With r2SCAN+rVV10, we obtain for a (110)-oriented surface of InCoIrSc in F-43m (8.9 Å thick layer) a mean density of states in a window of roughly ±0.2 eV centred on EF of 0.716 states/eV per atom.
With WC, we obtain for a (110)-oriented surface of RuMo2Ti2 in I4/mmm (8.7 Å thick layer) a mean density of states in a window of roughly ±0.2 eV centred on EF of 0.760 states/eV per atom.